Calculated properties

free-standing (001) slab of polar orthorhombic (Pca21) Hf0.5Zr0.5O2 with 6 cation layers, polar axis c, Hf and Zr in alternate planes, with 1 H2O taken up on each face and 1 × (H⁺ taken off on the positive face and H⁺ added on the negative face) per 26 Å² cell by r2SCAN+rVV10 (remark: not checked against measurements; sensitive to the arrangement of H) → vacuum level at the polarization's positive face minus that at its negative face 1.08 eV
free-standing (111) slab of polar orthorhombic (Pca21) HfO2 with 5 cation layers, polar axis c, 1×2 cell, with 3 × (OH⁻ added on the positive face and H⁺ added on the negative face) per 90 Å² cell by r2SCAN+rVV10 (remark: not checked against measurements; sensitive to the arrangement of H) → vacuum level at the polarization's positive face minus that at its negative face 0.84 eV, change in ionisation energy from the bare film (from the bulk band edge, mean of both faces) -1.18 eV
free-standing (001) slab of polar orthorhombic (Pca21) ZrO2 with 6 cation layers, polar axis c, with 2 × (OH⁻ added on the positive face and H⁺ added on the negative face) per 27 Å² cell, faces named by its polarization as cut by LDA on r2SCAN+rVV10 geometries (remark: not checked against measurements; the film left that phase as it relaxed, and what it became depends on the search; sensitive to the arrangement of H) → vacuum level at the polarization's positive face minus that at its negative face 0.00 eV